- α-cristobalite SiO2(101) with 4.9 Q3 silanols (single Si-OH) per nm², reaction O-SiMe3* + Zr(NMe2)4 → O-Zr(NMe2)3* + SiMe3(NMe2) (inhibitor's displacement; following O-H* + SiMe3(NMe2) → O-SiMe3* + HNMe2; the grafted Si is bonded to one O of the surface), surface cell area 1.63 nm²: HSE06-D3(BJ)//r2SCAN+rVV10 (remark: not checked against measurements; a barrierless path may exist; the saddle may be that of another motion) activation barrier relative to the adsorbed state 2.02 eV, ΔE_TS with reactants at infinite separation as reference 0.93 eV
- clean InAs(001) beta2(2x4), reaction Al(CH3)3(g) → Al(CH3)2* + CH3* (dissociative adsorption; Al(CH3)2 goes to the As atom and CH3 to the In atom) at a threefold atom at the trench's edge and the dimer atom that it bears (bare In and bare As), surface cell area 2.96 nm²: rev-vdW-DF2//r2SCAN+rVV10 (remark: r2SCAN+rVV10 missed its lab check on barriers) activation barrier relative to the adsorbed state 0.11 eV, ΔE_TS with reactants at infinite separation as reference -0.60 eV, activation energy of the reverse reaction 0.05 eV
- Si2N2O (amorphous), reaction Si-O + CH3OH → Si-OCH3 + H-O of one molecule with one Si-O bond, attack on Si bonded to 1 O and 3 N, cleaving one typical 1.64 Å bond to O that bridges 2 Si at 114°: r2SCAN+rVV10 (remark: barely checked against measurements; a learned potential made the glass; other bonds change too; probably about 0.2 eV too low, to judge by coupled cluster on molecules; includes the molecule's move from another atom, where it may react more easily; the attacked bond doesn't fully break; a higher saddle may lie on the way) barrier to reaction from the molecule's energetically most favourable state beside the bond 1.80 eV
- hydrogen-passivated Si(100)-2×1 surface with one hydrogen atom on each dimer atom, etch step H2O2(g) → H2O (near the surface, with no covalent bond to it) + O (on a further Si and a further Si), with the surface's Si-Si parted (the first reaction of H2O2 near the Si-Si dimer bond of (*Si)2(*SiH)SiH; biaxially strained by -2%), 1.14 nm² supercell: HSE06-D3(BJ)//r2SCAN+rVV10 (remark: r2SCAN+rVV10 missed its lab check on barriers; another bond may react more easily) activation barrier relative to the adsorbed reactants 1.15 eV, saddle-point energy relative to the separated-reactant asymptote 0.94 eV, reverse barrier height 6.16 eV, ΔE‡_overall (maximum of E_j − E_i with state j after state i) 1.15 eV
- Ge(111), with one H on each top Ge atom, etch step (*Ge)GeH(OH)2 + HF(g) + H2O(g) → *GeH + GeHF(OH)2(g) + H2O(g) (HF breaking the last Ge-Ge back bond, with H2O as the proton's relay), 1.25 nm² cell: rev-vdW-DF2//r2SCAN+rVV10 (remark: r2SCAN+rVV10 missed its lab check on barriers) activation barrier relative to the adsorbed reactants 1.61 eV, saddle-point energy relative to the separated-reactant asymptote 0.49 eV, reverse barrier from the adsorbed products 1.00 eV, overall energy barrier (largest increase from any state to a subsequent one, including desorption) 1.61 eV
- GaSb (110) surface, otherwise clean, reaction AsH3(g) + CH3* → AsH2* + CH4(g) (exchange with a surface group; the molecule's H atom bonds to the surface group's C atom, and the rest of the molecule stays on the surface) at a surface Ga atom, H adsorbed on a neighbouring Sb atom, 1.58 nm² slab cell: ωB97M-V//r2SCAN+rVV10 (remark: not checked against measurements) activation barrier relative to the adsorbed state 1.34 eV, ΔE_TS with reactants at infinite separation as reference 0.61 eV, reverse barrier from the adsorbed products 1.77 eV
- bare monoclinic HfO2(001), etch step CF3I(g) → CF3 (on 1 O) + I (on 2 Hf), with the surface's O-Hf and Hf-O formed, and O-Hf and Hf-O parted (CF3I breaking its C-I bond), 1.06 nm² cell: ωB97M-V//r2SCAN+rVV10 (remark: not checked against measurements; the surface is metastable, as it has a lower form) activation barrier relative to the adsorbed state 2.02 eV, saddle-point energy relative to the separated reactants 1.27 eV, activation energy of the reverse reaction 4.58 eV, maximum energy climb along the reaction path, from any state to a later one 2.02 eV
- fluorinated m-ZrO2(-111) with F density 18.0 nm⁻², etch step *ZrF4 + HCl(g) → *ZrF4-Cl + H (on 1 O), where Cl is shared with Zr (HCl splitting its H-Cl bond), one Zr whose initial neighbour distances are O 1.97, O 1.99, O 2.24, F 2.02, F 2.07, F 2.16, F 2.36 Å, in a 1.33 nm² cell: rev-vdW-DF2//r2SCAN+rVV10 (remark: not checked against measurements; a lower path may exist; the saddle may be that of another motion; the surface is metastable, as it has a lower form) activation barrier relative to the adsorbed reactants 1.55 eV, saddle-point energy relative to the separated-reactant asymptote 1.22 eV, ΔE‡_overall (maximum of E_j − E_i with state j after state i) 1.55 eV
- (0001) face of β-Si3N4 bearing 6.0 NH2 and 6.0 NH per 100 Å², reaction Al-N-H* + SiH2Cl2 → Al-N-SiH2Cl* + HCl (next cycle's ligand exchange; following N-H* + AlMe3 → N-AlMe2* + CH4 and then N-AlMe2* + NH3 → N-AlMe(NH2)* + CH4 and then N-AlMe(NH2)* + NH3 → N-Al(NH2)2* + CH4; the grafted Al is bonded to one N and two NH2 of the surface), 1.50 nm² surface cell: RPBE//r2SCAN+rVV10 (remark: r2SCAN+rVV10 missed its lab check on barriers) energy barrier relative to the adsorbed reactants 0.43 eV, saddle-point energy relative to the reactant asymptote -0.08 eV, reverse barrier from the adsorbed products 0.06 eV, overall energy barrier including desorption (largest rise from any state to a subsequent one) 0.69 eV
- La2Si2O7 (amorphous), reaction Si-O + H2S → Si-SH + H-O of one molecule with one Si-O bond, one representative site, d(Si–O) = 1.66 Å, ∠Si–O–Si = 118°, attacked Si bound to 4 O, leaving O to 2 Si: PBE0-D3(BJ) on r2SCAN+rVV10 geometries (remark: barely checked against measurements; a learned potential made the glass; other bonds change too; probably about 0.2 eV too low, to judge by coupled cluster on molecules; the search is unsure in glasses with a metal; the highest of 2 saddles; includes the molecule's move from another atom, where it may react more easily; a higher saddle may lie on the way) barrier to reaction from the molecule's energetically most favourable state beside the bond 1.06 eV
- hydroxylated anatase TiO2(001) with 4.7 terminal OH/nm², reaction O-H* + TiF4 → O-TiF3* + HF (first ligand exchange), surface cell area 1.28 nm²: RPBE//r2SCAN+rVV10 (remark: r2SCAN+rVV10 missed its lab check on barriers; the saddle covers only part of the step) activation barrier relative to the adsorbed state 0.20 eV, ΔE_TS with reactants at infinite separation as reference 0.33 eV, reverse barrier from the adsorbed products 0.18 eV, overall energy barrier including desorption (largest rise from any state to a later one) 0.38 eV
- hydrogenated amorphous silicon, with 10% H (modelled as H12Si108), reaction Si-Si + HBr → Si-Br + H-Si of one molecule with one Si-Si bond, at one 2.29 Å bond picked as typical, with the attacked Si bonded to 1 H and 3 Si, and the leaving Si to 4 Si at angles of 103°, 113° and 123° to the bond: r2SCAN+rVV10 (remark: barely checked against measurements; a learned potential made the glass; probably about 0.2 eV too low, to judge by coupled cluster on molecules; next to no barrier is left with zero-point energy; the attacked bond doesn't fully break) barrier to reaction from the molecule's energetically most favourable state beside the bond 0.03 eV
- otherwise pristine InP(001)-2×4 in the mixed-dimer model, reaction C(CH3)3* → H* + CH2C(CH3)2(g) (β-hydride elimination; the group's β H atom goes to a surface P atom that is bonded to its site) at the two atoms of one dimer (In-C(CH3)3 and bare P), surface cell area 2.77 nm²: RPBE//r2SCAN+rVV10 (remark: not checked against measurements) forward activation energy 1.19 eV, reverse barrier from the adsorbed products 1.14 eV
- H/AlN(0001), with the reaction site excluded from the H coverage, reaction NH3(g) + C2H5* → NH2* + C2H6(g) (exchange with a surface group; the molecule's H atom bonds to the surface group's C atom, and the rest of the molecule stays on the surface) at a surface Al atom, 75% H coverage of the top-layer atoms, H bonded to a neighbouring Al, lateral cell area 1.00 nm²: rev-vdW-DF2//r2SCAN+rVV10 (remark: not checked against measurements; a higher saddle may lie on the way; the barrier may be largely the molecule's release from another site) activation barrier relative to the adsorbed state 1.33 eV, ΔE_TS with reactants at infinite separation as reference -1.01 eV, reverse barrier from the adsorbed products 0.93 eV
- otherwise H-covered 4H-SiC(000-1) with bilayer steps, reaction H(g) + CH3* → CH4(g) (abstraction by a radical) at a surface Si atom at a step's edge, a neighbouring Si bears H, 2.62 nm² cell: r2SCAN+rVV10 (remark: this method missed its lab check on barriers) activation barrier relative to the adsorbed state 0.79 eV, ΔE_TS with reactants at infinite separation as reference 0.70 eV, reverse barrier from the adsorbed products 1.97 eV, overall energy barrier including desorption (largest rise from any state to a later one) 0.79 eV
- H/InN(0001), with the reaction site excluded from the H coverage, reaction OH* + H* → O* + H2(g) (elimination from an adsorbed fragment; the group's H leaves with the other site's H) at two neighbouring top atoms (In-OH and In-H), three out of four top-layer atoms carry H, 1.30 nm² simulation cell: r2SCAN+rVV10 (remark: not checked against measurements; the surface rearranged as it relaxed) forward activation energy 1.32 eV, reverse barrier from the adsorbed products 0.39 eV
- bare zinc-blende ZnS(110), etch step (*F)(*S)(*SH)ZnF → the surface without it + ZnF2(g) (ZnF2 leaving; once the site has reacted with 2 HF), 1.22 nm² cell: r2SCAN+rVV10 (remark: not checked against measurements; no saddle was found) barrier height 1.67 eV
- fluorinated α-Al2O3(0001) with 5.1 terminal F and 5.1 μ-F per nm², etch step *AlF2 + HCl(g) → *AlF2-Cl + H (on 1 O) (HCl splitting its H-Cl bond), 1.37 nm² supercell: rev-vdW-DF2//r2SCAN+rVV10 (remark: not checked against measurements) activation barrier relative to the adsorbed reactants 0.66 eV, saddle-point energy relative to the separated-reactant asymptote 0.29 eV, reverse barrier height 0.53 eV, ΔE‡_overall (maximum of E_j − E_i with state j after state i) 0.66 eV
- GaF3(01-12) surface at its five-coordinated site, ligand transfer F* + SiHCl(CH3)2 → H* + SiFCl(CH3)2, which hands H to a top Ga atom (originally bonded to 5 F), surface unit cell of 2.01 nm²: r2SCAN+rVV10 (remark: this method missed its lab check on barriers; a lower path may exist) activation barrier relative to the adsorbed state 0.83 eV, saddle-point energy relative to the separated reactants -0.38 eV, reverse barrier from the adsorbed products 0.62 eV
- uncovered GaAs (110) crystal face, etch step CH3F(g) → CH3 (on 1 As) + F (on 1 Ga) (CH3F breaking its C-F bond), 1.35 nm² supercell: RPBE//r2SCAN+rVV10 (remark: not checked against measurements) activation barrier relative to the adsorbed reactants 0.91 eV, saddle-point energy relative to the separated-reactant asymptote 0.97 eV, reverse barrier height 1.84 eV, ΔE‡_overall (maximum of E_j − E_i with state j after state i) 0.97 eV
- Si0.5Ge0.5(100)-(2×1) with one Cl per dimer atom, etch step (*Ge)(*Si)GeCl2 + Cl(g) → (*Ge)GeCl3 + *Si• (Cl• breaking the Ge-Si back bond, from the Ge side; once the site has reacted with 1 Cl2), at a site where one Ge atom starts bonded to Cl at 2.18, Cl at 2.27, Si at 2.44, Ge at 2.53 Å, 1.22 nm² cell: HSE06-D3(BJ)//r2SCAN+rVV10 with a ωB97M-V cluster correction (remark: r2SCAN+rVV10 missed its lab check on barriers; includes the strain of a crowded layer; one random arrangement of the alloy; semilocal DFT tends to lower or remove radicals' barriers; the path was followed in a higher electronic state; the saddle may be that of another motion) activation barrier relative to the adsorbed state 0.23 eV, activation energy of the reverse reaction 2.15 eV
- (100) surface of LiF, ligand transfer F* + TaCl5 → Cl* + TaFCl4, which hands Cl to a top Li atom (originally bonded to 5 F), surface unit cell of 1.18 nm²: HSE06-D3(BJ)//r2SCAN+rVV10 (remark: r2SCAN+rVV10 missed its lab check on barriers; a higher saddle may lie on the way; a lower path may exist; the saddle may be that of another motion) activation barrier relative to the adsorbed state 0.86 eV, saddle-point energy relative to the separated reactants -0.89 eV, reverse barrier from the adsorbed products 0.69 eV, overall barrier including desorption (largest rise from any state to a later one) 1.65 eV
- GeSe (amorphous), reaction Ge-Se + NH3 → Ge-NH2 + H-Se of one molecule with one Ge-Se bond, one representative site, d(Ge–Se) = 2.4 Å, ∠Ge–Se–Ge = 98°, attacked Ge bound to 4 Se, leaving Se to 2 Ge: r2SCAN+rVV10 (remark: barely checked against measurements; a learned potential made the glass; other bonds change too; probably about 0.2 eV too low, to judge by coupled cluster on molecules; includes the molecule's move from another atom, where it may react more easily; a higher saddle may lie on the way) barrier to reaction from the molecule's energetically most favourable state beside the bond 1.44 eV
- bixbyite-structure In2O3(111) fluorinated to 3.4 F per nm², ligand transfer F* + Si(CH3)4 → CH3* + SiF(CH3)3, which hands CH3 to a top In atom (originally bonded to 3 O and 3 F), surface unit cell of 1.78 nm²: RPBE//r2SCAN+rVV10 (remark: r2SCAN+rVV10 missed its lab check on barriers; the reagent may bind far more strongly at the surface's O) activation barrier relative to the adsorbed state 2.10 eV, overall barrier including desorption (largest rise from any state to a later one) 2.40 eV